{"formula": "BiLi2O6V", "sg": "R3", "case": "on the lattice of Li2BiNbO6", "xc": "DFT-PBE", "remark": "doubtful", "hole mass (harmonic mean over directions) [m_e]": 2.135}
{"formula": "paraelectric cesium dihydrogen phosphate", "case": "+3.38% shear strain between [001] and [010]", "xc": "DFT-PBEsol", "remark": "doubtful", "hole mass (harmonic mean over directions) [m_e]": 5.567}
{"formula": "Mg2ZnO3", "sg": "C2/m", "case": "-1% biaxial strain in the (010) plane", "xc": "DFT-PBE", "hole mass (harmonic mean over directions) [m_e]": 1.361, "energy relative to the unstrained cell [meV/atom]": 2.250, "mean in-plane stress, positive in tension [GPa]": -3.457}
{"formula": "BiLiO6Ti2", "sg": "R3", "case": "+3% biaxial strain in the (0001) plane", "xc": "GLLB-SC", "hole mass (harmonic mean over directions) [m_e]": 2.120}
{"formula": "ordered Mg0.5Cd0.5Te", "sg": "P3m1", "case": "at 8 GPa", "xc": "optB88-vdW", "hole mass (harmonic mean over directions) [m_e]": 0.333}
{"formula": "CsI", "sg": "Fm-3m", "xc": "PBE+D3(BJ)+SOC", "hole mass (harmonic mean over directions) [m_e]": 1.049}
{"formula": "ordered Sc0.5In0.5N", "sg": "R-3m", "xc": "DFT-PBE", "hole mass (harmonic mean over directions) [m_e]": 0.419}
{"formula": "SiGe", "sg": "C2/m", "case": "-0.75% biaxial strain in the (100) plane", "xc": "DFT-PBE", "hole mass (harmonic mean over directions) [m_e]": 0.135, "energy relative to the unstrained cell [meV/atom]": 1.421, "mean in-plane stress, positive in tension [GPa]": -1.346}